Calculated properties

We ran DFT-LDA on Sc2InN3 (space group Immm) (-3.6% uniaxial strain along [100]) and found that its effective mass of electrons is 0.38 m₀.